Calculated properties

r²SCAN predicts that an O atom (neighbours Ga at 1.82 Å (which has 4 O), Ga at 1.85 Å (4 O), Zn at 1.94 Å (4 O)) in reduced-density amorphous InGaZnO4 (ρ = 5.24 g cm⁻³) (defect-free, quenched sample 7) (remark: not checked against measurements; a learned potential made the glass) has an initial-state O 1s binding-energy shift (relative to its element's mean in the defect-free film) of 0.39 eV.